Calculated properties

the reaction Ru(EtCp)2(g) + 3/2 SiH3Cl(g) → RuSi(s) + 2 cyclo[C(CHCH3)CHCHCHCH](g) + 1/2 SiHCl3(g) + 3 H2(g) by ωB97M(2) with measured sublimation enthalpies and rev-vdW-DF2's formation energy of the solid (remark: the same calculation in ωB97M-V missed its lab check) => reaction enthalpy at 298 K 1.79 eV